rev-vdW-DF2 predicts that HfSe2Te6Ti2Zr [No. 6] (superlattice, 1/1 stacking) has a volume of 27.0 Å³/atom.